La$_{2}$Ag$_{3}$CuAl$_{4}$ in P$\bar{4}$m2, #115, neutral La-on-Al antisite (site 1 of 3), supercell of 40 atoms; MS-B86bl; electronic density of states near the Fermi level (within about 0.4 eV) 0.601 states/eV per atom
Ir2CoGe4 in C2/m, (110) surface, 9.8 Å film; DFT-r2SCAN; work function φ 4.76 eV
Au$_{3}$Al$_{2}$ in Pnma, #62, substitutional Ag impurity at the Au site (next to 6 Al and 4 Au), 1/24 substitution; DFT-PBEsol; electronic density of states near the Fermi level (within about 0.4 eV) 0.228 states/eV per atom
ScGaAl2N4 in Pm; TM; conduction-band effective mass 0.28 m0
EuZn$_{2}$Si$_{2}$ in Fmmm, #69; DFT-PBEsol; V/N 17.5 Å^3/atom
RuCo$_{2}$Ag in P3m1, #156; rev-vdW-DF2 (remark: doubtful: it includes the strain energy of another functional's geometry); E$_{form}$ 0.31 eV atom⁻¹
Mg$_{2}$Sc$_{2}$Ag$_{3}$ in R$\bar{3}$m, #166; BLYP; computed E$_{g}$ 0.00 eV
CaWO4 in P2/c, (010) surface, 5.8 Å film; MGGAC; ionization potential 8.10 eV
CrAsO4 in Pnma, Mg substituting for Cr, 1 in 8; DFT-r2SCAN; a-axis length 8.966 Å; unit-cell edge length b 6.280 Å; unit cell dimension c 4.791 Å; ⟨d⟩ from the doped site to its 6 NNs 2.070 Å; change in average atomic volume 0.316 %
CrNi$_{7}$ in Fm$\bar{3}$m, #225, neutral Ni vacancy (next to 2 Cr and 10 Ni), supercell of 32 atoms, under nickel-rich conditions; DFT-PBEsol; ΔE$_{f}$ 1.83 eV
Hf$_{3}$Pd$_{2}$In$_{3}$ in P$\bar{6}$2m, #189; SevenNet-0 (machine-learned potential); E$_{form}$ -0.51 eV atom⁻¹
Ti$_{3}$Cu$_{4}$Si$_{2}$ (10$\bar{1}$0) in P$\bar{6}$2m, #189, slab thickness = 20.9 Å; DFT-PBEsol; work function φ 3.73 eV
Ca$_{2}$Pb$_{3}$As$_{3}$O$_{12}$Cl in P6$_{3}$/m, #176; MACE-MPA-0 (machine-learned potential); E$_{form}$ -1.90 eV atom⁻¹
CuZnGaSe$_{3}$ (010) in Cm, #8, slab thickness = 4.0 Å; DFT (LDA); computed E$_{g}$ 1.76 eV
zinc(II) oxide (100) in Pnma, #62, slab thickness = 19.8 Å; r2SCAN+D3(BJ)-ATM; E$_{vac}$ − E$_{CBM}$ 4.74 eV; vs measured: ZnO (P63mc): electron affinity 4.35 eV (approximate)
Sn6Sb2TeSe3 in P-1, neutral Sb interstitial, 36-atom cell, from the pure elements; DFT (LDA) (remark: doubtful: it includes the strain energy of another functional's geometry); ΔE$_{f}$ 0.29 eV